Computed values

1. FeYAsS [P4/nmm], spins alternating (100) planes: PBE density of states within about 0.4 eV of the Fermi level 0.697 states/eV per atom, largest spin moment on one atom 1.725 μB, energy relative to the ferromagnetic start 11.53 meV per Fe atom